Computed values

Crystal, Symmetry, Functional, Remark, Highest zone-center phonon frequency [cm⁻¹]
ScCu3In2O6, No. 12, DFT (PBEsol), without LO-TO splitting, 665
TiNbN2, No. 187, SevenNet-0 (machine-learned potential), without LO-TO splitting, 598
ordered Zr0.5Ti0.5Si, No. 11, MACE-MPA-0 (machine-learned potential), without LO-TO splitting, 376
NiAgCu4, No. 8, MACE-MPA-0 (machine-learned potential), without LO-TO splitting, 226
TaW2Mo, Cmm2, EAM (force field), without LO-TO splitting, 240
CuSn4AuBi4, No. 5, PET-OMAD-S (machine-learned potential), without LO-TO splitting, 137
ordered HgSe0.4Te0.6, No. 5, DFT (PBE), without LO-TO splitting, 151
PbSnNF, No. 25, rev-vdW-DF2, without LO-TO splitting, 467